{"formula": "hcp Al", "xc": "HSE06", "remark": "doubtful: the k-mesh, or the interpolation on it, may be too coarse", "average DOS within approximately ±0.2 eV of the Fermi level [states/eV per atom]": 0.372}
{"formula": "Al4N3P", "sg": "Pm, monoclinic", "case": "biaxially strained by -1.5% in the (001) plane", "xc": "r2SCAN", "remark": "without LO-TO splitting", "top zone-centre optical mode [cm-1]": 745}
{"formula": "La2Pd2PBiO2", "sg": "P4mm, tetragonal", "xc": "HSE06", "calculated bandgap energy [eV]": 0.00}
{"formula": "NaCuF2", "sg": "R-3m", "xc": "HSE06", "cell volume per atom [Å³/atom]": 15.0}
{"formula": "SnMg4S3Se2", "sg": "Imm2, orthorhombic", "xc": "PBEsol", "remark": "without LO-TO splitting", "top zone-centre optical mode [cm-1]": 318}
{"formula": "Sn3Ge2Pb", "sg": "I-4m2", "xc": "HSE06", "cell volume per atom [Å³/atom]": 31.7}
{"formula": "Al2In2PAs3", "sg": "R3m, rhombohedral", "xc": "HSE06", "remark": "without LO-TO splitting", "top zone-centre optical mode [cm-1]": 375}
{"formula": "MoNbS3Se", "sg": "P3m1, trigonal", "xc": "GFN1-xTB (tight binding)", "remark": "doubtful: it relaxed to a cell whose proportions differ from the given one's by over 8%; without LO-TO splitting", "top zone-centre optical mode [cm-1]": 365}
{"formula": "Pb3AlHf8", "sg": "P422, tetragonal", "xc": "HSE06", "calculated bandgap energy [eV]": 0.00}
{"formula": "SrCa2I6", "sg": "P-62m, hexagonal", "xc": "MACE-MPA-0+D3(BJ) (machine-learned potential)", "remark": "without LO-TO splitting", "top zone-centre optical mode [cm-1]": 158}
{"formula": "InSbGeSe4", "sg": "R3m, rhombohedral", "xc": "r2SCAN+rVV10", "formation energy from the elements [eV/atom]": -0.39}
{"formula": "Cd3MgTe3S", "sg": "Cm, monoclinic", "xc": "PBEsol", "polycrystalline P-wave velocity [km/s]": 3.487, "shear sound speed (polycrystalline) [km/s]": 1.657, "θ_D^el [K]": 176.3}
{"formula": "Cs3At2IBr3Cl3", "sg": "Cm, monoclinic", "case": "with the lattice vectors of Fr3At2IBr3Cl3", "xc": "r2SCAN", "nearest-neighbor distance averaged over all atoms [angstrom]": 2.930, "⟨d⟩ from the Cs site to its 14 NNs [angstrom]": 4.070}
{"formula": "Sc3Se2S2", "sg": "C2/m, monoclinic", "case": "biaxially strained by +2% in the (001) plane", "xc": "AM05", "average DOS within approximately ±0.2 eV of the Fermi level [states/eV per atom]": 0.319}
{"formula": "K2GeSnBi2", "sg": "P3m1, trigonal", "xc": "PBEsol", "min. optical phonon freq. at Γ (imag. as negative) [cm-1]": 26.72}
{"formula": "NbAg3SeTe3", "sg": "R3m, rhombohedral", "case": "with the lattice vectors of K3NbSeTe3", "xc": "r2SCAN", "min. optical phonon freq. at Γ (imag. as negative) [cm-1]": 21.46}
{"formula": "Sn2O3", "sg": "R-3, rhombohedral", "case": "biaxially strained by +2.4% in the (0001) plane", "xc": "HSE06", "calculated bandgap energy [eV]": 3.11}
{"formula": "SnSe2", "sg": "I-42d", "xc": "r2SCAN", "calculated bandgap energy [eV]": 1.70, "observed": "SnSe2 (P-3m1): band gap = 1.0 eV (n-type)"}
{"formula": "In2Tl3P3S3", "sg": "Pmm2, orthorhombic", "xc": "r2SCAN", "effective mass of electrons [m_0]": 0.08}
{"formula": "Zn2BeHgS2Se2", "sg": "P2, monoclinic", "xc": "r2SCAN", "effective mass of electrons [m_0]": 0.16}
{"formula": "Al2BaO4", "sg": "Ama2, orthorhombic", "xc": "PBEsol", "mean high-frequency relative permittivity": 3.089, "polarization-averaged long-wavelength refractive index": 1.758, "observed": "Al2BaO4 (P63): refractive index = 1.683 (at 589 nm)"}
{"formula": "ZnAuLa", "sg": "P-6m2, hexagonal", "xc": "r2SCAN+SOC", "average DOS within approximately ±0.2 eV of the Fermi level [states/eV per atom]": 0.698}
{"formula": "double perovskite WCa3O6", "case": "(100) in-plane biaxial strain of +2.4%, no out-of-plane cell relaxation", "xc": "PET-OMat-S (machine-learned potential)", "min. optical phonon freq. at Γ (imag. as negative) [cm-1]": 67.31}
{"formula": "NiTaGe", "sg": "Pnma, orthorhombic", "xc": "rSCAN", "average DOS within approximately ±0.4 eV of the Fermi level [states/eV per atom]": 0.525}
{"formula": "UCdNAs", "sg": "R-3m", "xc": "PBEsol", "calculated bandgap energy [eV]": 0.00}
{"formula": "AsP5", "sg": "Cm", "xc": "PET-MAD-S 1.6+D3(BJ) (machine-learned potential)", "Hill shear modulus [GPa]": 19.39, "Hill-averaged Young's modulus [GPa]": 45.95, "Poisson's ratio ν_H in the Hill approximation": 0.185}
{"formula": "GaB2P3", "sg": "P3m1, trigonal", "xc": "vdW-DF3-opt2", "remark": "without LO-TO splitting", "top zone-centre optical mode [cm-1]": 748}
{"formula": "BaS2", "sg": "I4/mcm, tetragonal", "xc": "LDA", "formation energy from the elements [eV/atom]": -1.72}
{"formula": "NaBaSb", "sg": "P4/nmm", "xc": "r2SCAN", "orientationally averaged effective hole mass (harmonic average) [m_0]": 0.330}
{"formula": "CaSrNI", "sg": "P-3m1, trigonal", "xc": "HSE06", "remark": "doubtful: it includes the strain energy of another functional's geometry", "formation energy from the elements [eV/atom]": -1.20}
{"formula": "Ga4Pb3BaO10", "sg": "P1, triclinic", "xc": "CAM-B3LYP", "calculated minimum direct band gap [eV]": 6.504}
{"formula": "IrNiSi2", "sg": "Pmm2", "xc": "r2SCAN", "EPC constant λ": 0.597, "conduction-electron mean free path at 300 K [nm]": 8.213}